Calculated properties

compound & theory & remark & W_Mo–V_Mo pair migration barrier along [1-10] [eV] & W_Mo–V_Mo pair migration barrier along [22-1] [eV] & Em(W_i) along [1-10], interstitial or interstitialcy [eV] & Em(W_i) along [22-1], interstitial or interstitialcy [eV] \\
\hline
W diffusion along the Σ9 (114)[1-10] symmetric tilt grain boundary in bcc Mo & RPBE & the same calculation in r2SCAN missed its lab check & 1.30 & 1.30 & 0.98 & 1.07 \\